Computed values

Q: What does DFT (PBEsol) give for the (100) surface of Pr2O2Te (space group I4/mmm) (4.0 Å film)?
A: The net spin moment is 0.8 μB/atom.

Task: estimate the DFT (r2SCAN) result for Mn2Ni12InGa (space group I4/mmm).
Answer: volume 12 Å³/atom

Q: What does DFT (r2SCAN) give for NaLi2Ca6N3Se3 (space group #12)?
A: The volumetric mass density is 3.222 g/cc, the mean nearest-neighbour (NN) spacing is 2.396 Å, the lattice parameter a is 10.78 Å, the lattice parameter b is 6.771 Å, the c is 7.923 Å and the cell angle beta (conventional cell) is 97.26 deg.

Task: estimate the HISS+SOC result for the SrAuP (100) surface (space group #109) (4.3 Å film) (remark: doubtful: this k-mesh is coarse for a metal).
Answer: ionization energy 2.2 eV

Task: estimate the hybrid DFT (HSE06) result for silicon substituting for indium (Si_In) in Mg4In3 (space group #176) (8.33% Si).
Answer: average DOS within approximately ±0.4 eV of the Fermi level 0.355 states/eV per atom

Q: What does r²SCAN+D3(BJ)-ATM give for the MgCdSeTe (010) surface (space group #9) (17.6 Å film)?
A: The E_vac − E_CBM is 3.7 eV.

Task: estimate the TM result for mercury substituting for indium (Hg_In) in SrMg2PtIn (space group #107) (1 in 5).
Answer: average DOS within approximately ±0.4 eV of the Fermi level 0.521 states/eV per atom

Task: estimate the hybrid DFT (HSE06) result for Sn3Ge2Si7 (space group #8) (remark: doubtful: the average over energy may be far from the value at the Fermi level itself, and can even change the other way).
Answer: average DOS within approximately ±0.4 eV of the Fermi level 0.037 states/eV per atom